[DFT (LDA)] Ba3Pb7Ge2 (C2/m) (remark: doubtful: it includes the strain energy of another functional's geometry): mixing enthalpy with respect to R-3m BaPb3 and R-3m BaGe3 = 24.86 meV/atom